First-principles data

## tungsten thiotetrabromide (WSBr₄) [P1̄, triclinic], 0.5 GPa
rev-vdW-DF2 results
electron effective mass: 2.42 m_e

## silicon tetrachloride (SiCl₄) [I4̄3m, cubic], 2 GPa
HSE06+D3 results
electron effective mass: 0.66 m_e

## Mg₂PbSnSe₄ [P2/m, monoclinic]
TPSS results
remark: doubtful
electron effective mass: 0.25 m_e

## Ac₂CrAlO₆ [P4/mmm, tetragonal]
AM05 results
remark: not the ground state
electron effective mass: 0.66 m_e

## strontium pyroborate (Sr₂B₂O₅) [Immm, orthorhombic]
r²SCAN results
electron effective mass: 0.57 m_e

## GaBN₂ [Pmma, orthorhombic]
r2SCAN+rVV10 results
electron effective mass: 0.48 m_e

## RuAgF6 [P-31c], at 20 GPa
HSE results
electron effective mass: 2.46 m_e

## CsRbSn₂O₃ [R3̄m, rhombohedral]
GGA-PBEsol results
electron effective mass: 0.28 m_e

## Ag2HfSe3 [Cmc21]
GGA-PBEsol results
electron effective mass: 0.54 m_e

## orthorhombic germanium monosulfide, +3.6% [010]/[001] shear strain
r2SCAN+rVV10 results
remark: doubtful
electron effective mass: 0.32 m_e

## Ba2SrS3 [P-3m1]
LDA results
electron effective mass: 0.40 m_e

## BaYO₆I [P312, trigonal]
r2SCAN+SOC results
electron effective mass: 0.62 m_e

## Ag₂ZnGa₂S₅ [Cm, monoclinic]
r²SCAN results
electron effective mass: 0.18 m_e

## ScFeO₃ [P4mm, tetragonal]
MGGAC results
electron effective mass: 4.10 m_e

## SrMg₂NiF₈ [P2/m, monoclinic]
HISS results
remark: doubtful
electron effective mass: 3.96 m_e

## BaGa₂GeO₆ [R3̄, rhombohedral]
SCAN results
electron effective mass: 0.37 m_e

## Cs₂TiCl₂Br₄ [I4/mmm, tetragonal]
r²SCAN results
remark: doubtful
electron effective mass: 2.25 m_e

## sodium tellurate (Na₂TeO₄) [Cmcm, orthorhombic]
revTPSS results
electron effective mass: 0.53 m_e

## YSeS [Cm, monoclinic]
SCAN+rVV10 results
electron effective mass: 0.42 m_e

## cesium nickel fluoride (CsNiF₃) [Pm3̄m, cubic]
AM05+U results
electron effective mass: 2.44 m_e

## zirconium trisulfide (ZrS₃) [P2₁/m, monoclinic], +2.25% [001]/[010] shear strain
rev-vdW-DF2 results
electron effective mass: 0.77 m_e

## CoTeBr [P3m1]
vdW-DF2 results
electron effective mass: 1.64 m_e

## ordered GaSe₀.₂₅S₀.₇₅ [Cm, monoclinic]
rev-vdW-DF2 results
electron effective mass: 0.16 m_e

## Pb4CdSe3Te2 [R-3m]
r²SCAN results
electron effective mass: 0.20 m_e